Calculated properties

With r2SCAN, we obtain for tetragonal Rh₄CaNaGe₄ (P4/mmm) a density ρ of 7.16 g cm⁻³, a decomposition energy (negative if stable) of 3 meV/atom, a cohesive energy (E_coh) of 4.75 eV/atom and a Fermi-level density of states of 0.31 per eV per atom.
Measurements on ZnCa (CrB type, Cmcm) find a density of 3.23 g/cm³ (X-ray density, X-ray diffraction). Calculations on cubic ZnCa (Pm-3m) with r2SCAN+rVV10 yield a density ρ of 3.65 g cm⁻³, a cohesive energy (E_coh) of 2.17 eV/atom and a Fermi-level density of states of 0.595 per eV per atom.
With r2SCAN, we obtain for hexagonal Ba₃BO₃P (P6₃/mmc) a density ρ of 4.65 g cm⁻³, a decomposition energy (negative if stable) of -34 meV/atom and a cohesive energy (E_coh) of 5.51 eV/atom.
With r2SCAN, we obtain for triclinic K₂N₂O₅ (P-1) a density ρ of 2.01 g cm⁻³, a decomposition energy (negative if stable) of 21 meV/atom and a cohesive energy (E_coh) of 3.82 eV/atom.
Experiment gives Al2CaO4 (P21/c) a density of 2.98 g/cm³ (printed as relative density). With r2SCAN, we obtain for monoclinic Al₂CaO₄ (P2₁/c) a density ρ of 3.01 g cm⁻³, a decomposition energy (negative if stable) of 11 meV/atom and a cohesive energy (E_coh) of 6.26 eV/atom.
Calculations on tetragonal Au₂SrRa₄O₈ (I4/mmm) with r2SCAN yield a density ρ of 9.19 g cm⁻³, a decomposition energy (negative if stable) of 51 meV/atom and a cohesive energy (E_coh) of 4.41 eV/atom.
Calculations on monoclinic IrZnLa₂O₆ (P2₁/c) with r2SCAN yield a density ρ of 8.32 g cm⁻³, a decomposition energy (negative if stable) of 12 meV/atom and a cohesive energy (E_coh) of 5.83 eV/atom.
With r2SCAN, we obtain for cubic GaRh₇ (Fm-3m) a density ρ of 11.95 g cm⁻³, a decomposition energy (negative if stable) of 2 meV/atom, a cohesive energy (E_coh) of 5.30 eV/atom and a Fermi-level density of states of 0.91 per eV per atom.